Relaxed structures from a DFT study of the gas-phase abstraction Zn(CH3)2 + Cl → Zn(CH2)(CH3) + HCl

They can include metastable forms and fragments. Learned potentials proposed many of the starting structures.

The reactants' complex (2 C, 1 Cl, 6 H and 1 Zn atoms, doublet), relaxed in ωB97X-D3(BJ):
10
pbc="F F F"
Zn -0.303 0.854 -0.65
C 1.522 0.19 -0.759
H 2.1 0.76 -1.502
H 1.53 -0.872 -1.05
H 2.024 0.283 0.218
C -1.143 -0.728 1.096
H -0.249 -1.323 1.3
H -1.923 -1.145 0.453
H -1.428 0.061 1.798
Cl -2.129 1.92 -0.903
